DFT results

Calculations on a single Rh adatom on Rh(111) with Mg in a quarter of its top layer with transition-state theory on r2SCAN+rVV10 with PBEsol's prefactor (remark: not checked against measurements; the slab's magnetism may be an artefact; the added element's arrangement is assumed) yield a hopping rate per path in the easiest direction at 25 °C of 0.013 s⁻¹, a hopping rate per path in the easiest direction at 100 °C of 9.6 s⁻¹, a hopping rate per path in the easiest direction at 250 °C of 18000 s⁻¹ and a hopping rate per path in the easiest direction at 400 °C of 1.1e+06 s⁻¹.

With transition-state theory on r2SCAN+rVV10, we obtain for F_1 on Ru(0001) (remark: this method missed its lab check on barriers; the program warned about an electronic state) a hopping rate per path in the easiest direction at 25 °C of 8.9e+10 s⁻¹.

Calculations on a single Ni adatom on 1.5% biaxially tensile-strained Cu(111) with transition-state theory on r2SCAN+rVV10 (remark: not checked against measurements; only a scale, as the barrier is under 3 kT) yield a hopping rate per path in the easiest direction at 25 °C of 2.4e+11 s⁻¹, a hopping rate per path in the easiest direction at 100 °C of 3.7e+11 s⁻¹, a hopping rate per path in the easiest direction at 250 °C of 6.2e+11 s⁻¹ and a hopping rate per path in the easiest direction at 400 °C of 8.2e+11 s⁻¹.

With transition-state theory on PBEsol with r2SCAN+rVV10's prefactor, we obtain for a single Cu adatom on 1.5% biaxially tensile-strained Ta(110) (remark: not checked against measurements) a hopping rate per path in the easiest direction at 25 °C of 1.3e+06 s⁻¹, a hopping rate per path in the easiest direction at 100 °C of 2e+07 s⁻¹, a hopping rate per path in the easiest direction at 250 °C of 4.6e+08 s⁻¹ and a hopping rate per path in the easiest direction at 400 °C of 2.6e+09 s⁻¹.

Calculations on a single Mo adatom on Co(0001) with 0.25 ML W substituted into the top layer with transition-state theory on r2SCAN+rVV10 with RPBE's prefactor (remark: not checked against measurements; the added element's arrangement is assumed) yield a hopping rate per path in the easiest direction at 25 °C of 3.4e+07 s⁻¹, a hopping rate per path in the easiest direction at 100 °C of 3.5e+08 s⁻¹, a hopping rate per path in the easiest direction at 250 °C of 4.8e+09 s⁻¹ and a hopping rate per path in the easiest direction at 400 °C of 2.1e+10 s⁻¹.

Calculations on Ru_1 on Ir(100) with transition-state theory on r2SCAN+rVV10 (remark: this method missed its lab check on barriers) yield a hopping rate per path in the easiest direction at 25 °C of 7.2e-08 s⁻¹, a hopping rate per path in the easiest direction at 100 °C of 0.00063 s⁻¹, a hopping rate per path in the easiest direction at 250 °C of 20 s⁻¹ and a hopping rate per path in the easiest direction at 400 °C of 6100 s⁻¹.

Calculations on a single Mo adatom on two layers of pseudomorphic Nb on Mo(110) with transition-state theory on r2SCAN+rVV10 (remark: not checked against measurements; the added element's arrangement is assumed) yield a hopping rate per path in the easiest direction at 25 °C of 4.1e+07 s⁻¹, a hopping rate per path in the easiest direction at 100 °C of 3.5e+08 s⁻¹, a hopping rate per path in the easiest direction at 250 °C of 4.1e+09 s⁻¹ and a hopping rate per path in the easiest direction at 400 °C of 1.6e+10 s⁻¹.

With transition-state theory on RPBE with rev-vdW-DF2's prefactor, we obtain for an isolated Rh adatom on the clean, Ti-terminated TiN(111) surface (remark: the same calculation in r2SCAN+rVV10 missed its lab check on barriers; the program warned about an electronic state; the slab's magnetism may be an artefact) a hopping rate per path in the easiest direction at 25 °C of 7.2e+08 s⁻¹, a hopping rate per path in the easiest direction at 100 °C of 3.4e+09 s⁻¹, a hopping rate per path in the easiest direction at 250 °C of 2e+10 s⁻¹ and a hopping rate per path in the easiest direction at 400 °C of 5.5e+10 s⁻¹.

Calculations on a single Cu adatom on W(110) with 0.25 ML Si substituted into the top layer with transition-state theory on PBEsol with r2SCAN+rVV10's prefactor (remark: not checked against measurements; the added element's arrangement is assumed) yield a hopping rate per path in the easiest direction at 25 °C of 34000 s⁻¹, a hopping rate per path in the easiest direction at 100 °C of 1.3e+06 s⁻¹, a hopping rate per path in the easiest direction at 250 °C of 7.7e+07 s⁻¹ and a hopping rate per path in the easiest direction at 400 °C of 7.6e+08 s⁻¹.

Calculations on a single W adatom on diamond(111), with one H on each top C atom with transition-state theory on rev-vdW-DF2 (remark: the same calculation in r2SCAN+rVV10 missed its lab check on barriers; a lower site between the capping atoms may have been missed; the prefactor is assumed, and may be tenfold off; only a scale, as the barrier is under 3 kT) yield a hopping rate per path in the easiest direction at 25 °C of 5.1e+12 s⁻¹, a hopping rate per path in the easiest direction at 100 °C of 6.7e+12 s⁻¹, a hopping rate per path in the easiest direction at 250 °C of 9.8e+12 s⁻¹ and a hopping rate per path in the easiest direction at 400 °C of 1.3e+13 s⁻¹.